Within ωB97X-D3(BJ), gaseous SiEt(OMe)3⁺ (doublet, cation of: ethyltrimethoxysilane) is found to have a distance between the central Si atom and a coordinating C atom of 2.160 Å, a distance between the central Si atom and a coordinating O atom of 1.587 Å, a narrowest C–Si–O angle of 100 deg, a largest C–Si–O bond angle of 101 deg and an O–Si–O angle of 117 deg. an additional rhodium atom in the amorphous ZrB2 matrix (starting positions at the largest voids, after relaxation, mean over sites) was studied in PBEsol on r2SCAN geometries (remark: the same calculation in r2SCAN missed its lab check; a learned potential made the glass; other atoms move most in some hops; single hops understate the barrier to diffusion), where its lowest single-hop migration barrier equals 2.23 eV and its E_sol at the saddle point of the easiest hop, referenced to bulk Rh equals 1.40 eV. the reaction [Hg(NH3)(H2O)5]²⁺ + NH3 ⇌ [Hg(NH3)2(H2O)2]²⁺ + 3 H2O in aqueous solution was studied in r2SCAN-D4/SMD//B3LYP-D4 with 12 explicit outer waters (remark: the same calculation in ωB97M-V/SMD missed its lab check; the method's mean absolute error on like measurements is 1.9 log units), where its common logarithm of the equilibrium binding constant at 25 °C equals 7.7. Within RPBE, a Si atom occupying a C lattice site (SiC) in B1 tantalum monocarbide (remark: not checked against measurements) is found to have a trace of the relaxation volume tensor of 11.5 Å³, a dE_f/dε for biaxial strain in the (001) plane, tension positive of -366 meV/% and a dE_f/dε (uniaxial stress ∥ [100], tensile ε > 0) of -155 meV/%. A Cl atom (bonded to Al, and to Mo of the surface; one of 2 alike) of intact adsorbed AlCl3 on Mo(110), with half a layer of O in threefold hollows (2×1) (coverage 0.89 per nm²) was studied in r2SCAN+rVV10 (remark: at best metastable, as a reacted form is lower), where its r(Cl-Al) equals 2.20 Å, its Cl(adsorbate)-Mo(surface) bond distance equals 2.68 Å and its height relative to the topmost heavy atom of the surface before adsorption equals 1.6 Å. Within PBE0-D3(BJ)//ωB97X-D3(BJ), the gas-phase ion-pair formation e⁻ + GaMe2(CH2SiMe3) → GaMe2⁺ + CH2SiMe3⁻ + e⁻ (remark: not checked against measurements) is found to have a thermochemical reaction threshold ΔE(0 K) of 8.39 eV. A F atom occupying an O lattice site (FO) in B4 zinc(II) oxide (each chemical potential set to the energy per atom of the pure element) was studied in rev-vdW-DF2 with HSE06 band edges (remark: not checked against measurements), where its midgap formation energy equals -1.29 eV and its ground-state defect charge for EF − EV = Eg/2 equals 1 e. The reaction SiH3(g) + Cl* → SiH3Cl(g) (abstraction by a radical) at a surface Si atom on Si(110) surface covered with adsorbed chlorine (periodic surface cell, 1.25 nm²) was studied in r2SCAN+rVV10 (remark: includes the strain of a crowded layer), where its difference in zero-point energy between the transition state and the adsorbed state equals -0.01 eV, its zero-point energy correction to the transition-state energy relative to the separated reactants equals 0.02 eV, its ΔZPE_ads before reaction equals 0.03 eV and its zero-point vibrational contribution to the energy of reaction, from isolated reactants to isolated products equals 0.08 eV. the reaction RuO(chd)* → RuO* + chd* on Ru(0001) (chd: 1,3-cyclohexadiene) was studied in r2SCAN+rVV10//rev-vdW-DF2 (remark: this method puts whole depositions too far uphill), where its reaction energy relative to isolated adsorbed species, without coadsorbate interactions equals 0.21 eV. Within ωB97M-V//ωB97X-D3(BJ), the gas-phase ion-pair formation e⁻ + GaH3(PMe3) → GaH3⁻ + PMe3⁺ + e⁻ (remark: not checked against measurements) is found to have a thermochemical reaction threshold ΔE(0 K) of 8.50 eV. RhCl(CO)* → RhCl* + CO* on Si-terminated RhSi(011) (MnP-type, b < a < c) was studied in harmonic transition-state theory on RPBE//rev-vdW-DF2 (remark: the barrier may be far too high, as the path may not begin at the reactant's lowest pose), where its base-10 logarithm of the forward reaction rate constant in s⁻¹ at 200 °C equals 4.0, its base-10 logarithm of the forward reaction rate constant in s⁻¹ at 300 °C equals 5.5, its base-10 logarithm of the forward reaction rate constant in s⁻¹ at 400 °C equals 6.6 and its 300 °C reverse rate constant per site at unit coverages, log10(k/s⁻¹) equals 11.5. Li on Ga's site next to interstitial H in β-Ga2O3 (space group C2/m) (charge +1, at a 4-fold site of Ga, Cs symmetry, local vibrational mode: the 2nd highest of 2 found about its light atoms, a bend or wag of H across its bond to O) was studied in HSE06 at r2SCAN's lattice (remark: further local modes may be missing), where its harmonic vibrational frequency equals 887 1/cm. Within a collision-limit estimate on ωB97M-V//PBE0-D3(BJ), the gas-phase reaction HfCl3(OtBu) → HfCl2(OtBu) + Cl (remark: not checked against measurements) is found to have an upper limit of log10 k∞ (k∞ in s⁻¹) at 200 °C of -39.1, an upper limit of log10 k∞ (k∞ in s⁻¹) at 300 °C of -29.2 and an upper limit of log10 k∞ (k∞ in s⁻¹) at 400 °C of -22.3. platinum-doped penta-PdS2 monolayer, platinum on the palladium site, free-standing was studied in HSE06 (remark: such sites, shapes and spins missed their lab check), where its total spin magnetization for charge state 0 equals 0.0 μB, its nearest-neighbour Pt–S distance in charge state 0 equals 2.30 Å and its net Bader charge of Pt in the 0 charge state equals 0.29 e. Within HSE06 on r2SCAN geometries, an O atom (bonded to 2 Ga and 1 Zn; 3.52 Å from the defect) at an O vacancy (charge 0; the missing O was bonded to 1 Ga and 2 Zn; nearest metals Zn at 1.4 Å, Ga at 1.5 Å, Zn at 2.2 Å, Ga at 3.2 Å and Ga at 3.5 Å) in a-GaZnO (Ga:Zn = 1:2) (remark: such values missed their lab check; a learned potential made the glass) is found to have a NQCC C_Q for ¹⁷O of 5.73 MHz. Within rev-vdW-DF2, the reaction (CH3)3CNH* → (CH3)3CN* + H* on W(110) (remark: not checked against measurements) is found to have a reaction energy relative to isolated adsorbed species, without coadsorbate interactions of -1.23 eV.